DFT results

Rb2TiF6 in P63mc, neutral Rb vacancy, site 2b at 1/3 2/3 0.23, Rb-rich | r2SCAN meta-GGA | formation energy before relaxation: 8.05 eV | change in total magnetic moment: 1 μ_B
Ca₂LaNbO₆ in No. 7, V_{O} defect, Wyckoff 2a (0.39, 0.43, 0.19), at the chemical potential limit that most favors the defect | r2SCAN with HSE06 band edges (remark: further charges may be stable) | E_f(q = +2, E_F = E_VBM): -5.61 eV | E_f(q = +1, E_F = E_VBM): -2.06 eV | E_f(q = 0, E_F = E_VBM): 2.15 eV